r²SCAN ΔSCF on r²SCAN+rVV10 geometries run on (-111)-oriented monoclinic ZrO₂ after surface hydroxylation (4.5 × 10¹⁴ OH/cm² in bridging sites), N atom (in C6H18HfN3; bonded to 2 C and Hf, and to Zr of the surface; one of 2 alike) of the adsorbed product of the step O-H* + Hf(NMe2)4 → O-Hf(NMe2)3* + HNMe2, 0.75 nm⁻² coverage (remark: not checked against measurements; the product may have lower forms) finished: N 1s CLS vs. the N site with one Hf and 2 C as bonded neighbours in gas-phase TDMAHf = -0.31 eV, nitrogen 1s chemical shift (initial-state part, relative to nitrogen bonded to 2 C and Hf in TDMAH vapour) = 0.77 eV, final-state relaxation part of the N 1s chemical shift relative to N bonded to 2 C and one Hf in an isolated Hf(NMe2)4 molecule = -1.08 eV
HSE06 ΔSCF run on Al₂O₃/GaN(0001), N atom (bonded to 3 Ga at 1.93 to 1.97 Å and 1 Al at 1.98 Å; 3.5 Å from the defect's centre; 0.8 Å into the GaN from the interface at the N face (000-1) of GaN) at interstitial H (charge +1; 2.3 Å into the GaN from the interface at the N face (000-1) of GaN) in a stack (remark: atoms' shifts narrowly missed their lab check; one small model of the interface; the glass has partly ordered) finished: N 1s core-level shift relative to the same atom in the defect-free structure = 0.42 eV
PBEsol ΔSCF on HSE06 geometries run on Si₃N₄/GaN(1-100), N atom (bonded to 3 Si at 1.76 to 1.80 Å; 1.8 Å into the amorphous Si3N4 from the interface) in a stack (remark: atoms' shifts narrowly missed their lab check; one small model of the interface; includes this model's interface dipole) finished: ΔBE(N 1s) vs. the GaN interior mean = -0.45 eV, initial-state ΔBE(N 1s) vs. mean line in the GaN interior = -1.09 eV, screening contribution to the N 1s binding energy shift relative to the average in the GaN interior = 0.64 eV
r²SCAN ΔSCF on r²SCAN+rVV10 geometries run on α-cristobalite SiO₂ (101) with silanol number αOH = 4.9 nm⁻² (single silanols), N atom (in H3N2Ru; bonded to 2 H, N and Ru) of the adsorbed product of the step O-Ru(C5H5)* + N2H4 → O-Ru(NHNH2)* + CpH (earlier: RuCp2 binds at O-H and loses Cp as CpH), 0.61 nm⁻² coverage (remark: not checked against measurements; the product may have lower forms) finished: N 1s binding energy minus that of N bonded to 2 H and N in gaseous N₂H₄ = 1.43 eV, initial-state N 1s CLS vs. N with 2 H and one N as nearest neighbors in N₂H₄ vapor = 3.27 eV, relaxation contribution to the N 1s chemical shift, referenced to nitrogen bonded to 2 H and one N in the free N₂H₄ molecule = -1.84 eV
RPBE ΔSCF on r²SCAN+rVV10 geometries run on bare (111)-oriented iridium surface, N atom (bonded to H, and to 3 Ir of the surface) of intact adsorbed NH, 0.98 nm⁻² coverage (remark: not checked against measurements) finished: EB(N 1s) + Φ(adsorbate-free surface) − EB(N 1s of N bonded to 3 H in gas-phase NH₃) = -2.02 eV
PBEsol ΔSCF on r²SCAN+rVV10 geometries run on clean NiAl(110), N atom (bonded to O and Co, and to Ni and Al of the surface) of intact adsorbed Co(CO)3(NO), 1.08 nm⁻² coverage (remark: not checked against measurements) finished: N 1s core-electron binding energy shift (ΔCEBE) from the N with bonded neighbours O and Co in Co(CO)₃(NO) vapour, once the pre-adsorption work function is added to the surface value = -5.26 eV
HSE06 ΔSCF on r²SCAN+rVV10 geometries run on bare Si(100), with buckled dimers (p(2×2)), N atom (bonded to 2 C and Si) of intact adsorbed SiH(NMe2)3, coverage 0.85 per nm² (remark: not checked against measurements; at best metastable, as a reacted form is lower) finished: N 1s XPS chemical shift vs. gas-phase SiH[N(CH3)2]3 (N bonded to 2 C and Si) = 1.65 eV
HSE06 ΔSCF on r²SCAN+rVV10 geometries run on amorphous Al₂O₃ with 7.2 OH groups/nm², N atom (bonded to 2 C and Si, and to Al of the surface) of intact adsorbed SiH2(NMe2)2, 0.90 nm⁻² coverage (remark: not checked against measurements; one small patch, and a learned potential made the glass; the surface is metastable, as it has a lower form) finished: core-level N 1s binding-energy shift (relative to N bonded to 2 C and Si in gaseous SiH2(NMe2)2) = 0.86 eV
r²SCAN ΔSCF on r²SCAN+rVV10 geometries run on Ru(0001)-(2×2) with 0.25 ML of O in hcp sites, N atom (bonded to 2 C and Ti; one of 2 alike) of intact adsorbed Ti(NMe2)4, 0.99 nm⁻² coverage (remark: not checked against measurements) finished: N 1s binding energy shift with respect to N bound to 2 C and one Ti in gas-phase TDMAT (work function of the adsorbate-free surface added) = 0.50 eV, initial-state part of the N 1s shift (relative to N bonded to 2 C and Ti in gaseous Ti(NMe2)4, after adding the adsorbate-free surface's work function) = 2.26 eV, final-state (screening) part of the N 1s shift (relative to N bonded to 2 C and Ti in gaseous Ti(NMe2)4, after adding the adsorbate-free surface's work function) = -1.76 eV
r²SCAN ΔSCF run on MgO (Fm-3m), N on O's site next to a vacancy of O, charge +1, atom: N with 6 Mg at 2.03 to 2.14 Å, part of the defect (remark: such values missed their lab check) finished: N 1s XPS chemical shift vs. N on the O site (q = -1) = 1.18 eV, initial-state term of ΔEB(N 1s) (reference: N on the O site, defect charge -1) = 1.57 eV, final-state component of the N 1s CLS (vs. N_O with q = -1) = -0.39 eV
RPBE ΔSCF on r²SCAN+rVV10 geometries run on p(2×1)-O/Mo(110) (0.5 ML, threefold hollow), N atom (bonded to 2 H and N, and to Mo of the surface; one of 2 alike) of intact adsorbed N2H4, 0.89 nm⁻² coverage (remark: not checked against measurements) finished: N 1s CLS (reference: N bonded to 2 H and N in N₂H₄ gas, adsorbate-free surface WF added) = 0.13 eV
r²SCAN ΔSCF run on baddeleyite-type hafnium oxide, defect pair of hydrogen in an interstitial position and nitrogen in an interstitial position (Hᵢ–Nᵢ), charge 0, atom: N with 1 H at 1.02 Å, 1 O at 1.49 Å and 4 Hf at 2.20 to 2.94 Å, part of the defect (remark: such values missed their lab check) finished: N 1s XPS chemical shift vs. N on the O site (q = -1) = 3.68 eV, initial-state term of ΔEB(N 1s) (reference: N on the O site, defect charge -1) = 2.98 eV, final-state component of the N 1s CLS (vs. N_O with q = -1) = 0.70 eV
r²SCAN ΔSCF on r²SCAN+rVV10 geometries run on β-Si₃N₄(0001) termination carrying 6.0 NH₂ + 6.0 NH per nm², N atom (in C6H23HfN6Ti; bonded to 2 C and Ti; one of 3 alike) of the adsorbed product of the step Hf-N-H* + Ti(NMe2)4 → Hf-N-Ti(NMe2)3* + HNMe2 (earlier: HfCl4 binds at N-H and loses Cl as HCl, then NH3 replaces the grafted group's Cl with NH2, releasing HCl (three times)), 0.67 nm⁻² coverage (remark: not checked against measurements; the product may have lower forms) finished: N 1s binding energy minus that of N bonded to 2 C and Ti in gas-phase Ti(NMe2)4 = -1.85 eV, initial-state part of the N 1s shift (relative to N bonded to 2 C and Ti in gaseous Ti(NMe2)4) = -1.06 eV, final-state (screening) part of the N 1s shift (relative to N bonded to 2 C and Ti in gaseous Ti(NMe2)4) = -0.79 eV
r²SCAN ΔSCF on HSE06 geometries run on SiO2 on Si3N4 (model 2), N atom (bonded to 3 Si at 1.68 to 1.73 Å; 6.8 Å into the amorphous Si3N4 from the interface) in a stack (remark: atoms' shifts narrowly missed their lab check; one small model of the interface) finished: N 1s BE shift (reference: mean peak position inside the amorphous Si₃N₄ film) = -0.03 eV
HSE06 ΔSCF on r²SCAN+rVV10 geometries run on clean AlN(10-10), N atom (bonded to 2 C, and to Al of the surface) of intact adsorbed pyridine, 1.08 nm⁻² coverage (remark: not checked against measurements; less sure, as electrons probably drifted into a level that the hole pulls down) finished: core-level N 1s binding-energy shift (relative to N bonded to 2 C in gaseous pyridine) = 0.88 eV
r²SCAN ΔSCF run on wurtzite gallium nitride, defect pair of a zinc-on-gallium substitution and hydrogen in an interstitial position (Zn_Ga–Hᵢ), charge 0, atom: N with 1 H at 1.02 Å and 3 Ga at 1.95 Å, 1.0 Å from the defect (remark: such values missed their lab check) finished: N 1s BE shift vs. pristine crystal = 0.86 eV, initial-state N 1s binding-energy shift with respect to the pristine crystal = 0.48 eV, final-state contribution to the N 1s core-level shift relative to the perfect crystal = 0.38 eV
RPBE ΔSCF on r²SCAN+rVV10 geometries run on clean C54 TiSi₂(001) surface, N atom (bonded to 2 C and Hf, and to Ti of the surface; one of 2 alike) of intact adsorbed Hf(NMe2)4, 0.64 nm⁻² coverage (remark: not checked against measurements; the thin slab distorts; the surface is metastable, as it has a lower form) finished: N 1s XPS chemical shift vs. N bonded to 2 C and Hf in tetrakis(dimethylamido)hafnium vapor with the work function of the adsorbate-free surface added = -0.93 eV
r²SCAN ΔSCF on r²SCAN+rVV10 geometries run on clean TiN(100), N atom (bonded to H and 2 C, and to Ti of the surface) of intact adsorbed HNMe2, 0.86 nm⁻² coverage (remark: not checked against measurements; the hole is probably overscreened in this small cell) finished: core-level N 1s binding-energy shift (relative to N bonded to H and 2 C in gaseous HNMe2, after adding the adsorbate-free surface's work function) = -1.04 eV, final-state (screening) part of the N 1s shift (relative to N bonded to H and 2 C in gaseous HNMe2, after adding the adsorbate-free surface's work function) = -2.63 eV
HSE06 ΔSCF run on Al₀.₂₅Ga₀.₇₅N/Si₃N₄ heterostructure formed on the polar surfaces of Al₀.₂₅Ga₀.₇₅N, N atom (bonded to 3 Si at 1.71 to 1.83 Å; 6.3 Å from the defect's centre; 5.7 Å into the amorphous Si3N4 from the interface at the metal face (0001) of Al0.25Ga0.75N) at interstitial H (charge +1; 1.5 Å into the amorphous Si3N4 from the interface at the metal face (0001) of Al0.25Ga0.75N) in a stack (remark: atoms' shifts narrowly missed their lab check; one small model of the interface) finished: N 1s core-level shift relative to the same atom in the defect-free structure = 0.22 eV
HSE06 ΔSCF run on Si3N4 on Si(001), N atom (bonded to 4 Si at 1.78 to 1.98 Å; 3.0 Å from the defect's centre; 1.8 Å into the amorphous Si3N4 from the interface) at an N vacancy (charge 0; spin moment 1 μB; 3.3 Å into the amorphous Si3N4 from the interface) in a stack (remark: atoms' shifts narrowly missed their lab check; one small model of the interface; the mean of any spin-split line) finished: EB − ⟨EB⟩ for N 1s (average taken inside the amorphous Si₃N₄ without the defect) = 1.24 eV
PBEsol ΔSCF on r²SCAN geometries run on monoclinic ZrO2(010) between TiN(001) electrodes with 5.5 more O per nm², N atom (bonded to 5 Ti at 2.01 to 2.40 Å and 1 La at 3.01 Å; bonded to the added La; in the electrode's outer plane) at La on Zr's site (2.8 Å into the monoclinic ZrO2(010) from the electrode's outer plane) in a stack (remark: atoms' shifts narrowly missed their lab check; one small model of the interface; includes a wider rearrangement of the stack) finished: N 1s core-level shift relative to the same atom in the defect-free structure = 0.00 eV, initial-state part of the defect-induced N 1s BE shift (same atom, with vs. without the defect) = 0.06 eV, core-hole screening contribution to the N 1s shift with respect to the same atom in the absence of the defect = -0.06 eV
PBEsol ΔSCF on r²SCAN+rVV10 geometries run on clean (100) surface of germanium with p(2×2) ordering of buckled dimers, N atom (in C2H6N; bonded to 2 C, and to Ge of the surface) of the adsorbed product of the step Hf(NMe2)4 → Hf(NMe2)3* + NMe2*, 0.78 nm⁻² coverage (remark: not checked against measurements; the product may have lower forms) finished: N 1s CLS vs. the N site with one Hf and 2 C as bonded neighbours in gas-phase TDMAHf = -0.44 eV